| compound | space group | case | method | computed band gap [eV] |
|---|---|---|---|---|
| Co2 Ge2 Ni1 Pd1 | P3m1 | (11-20) slab, 6.0-Å-thick slab | HSE06 hybrid DFT | 0.00 |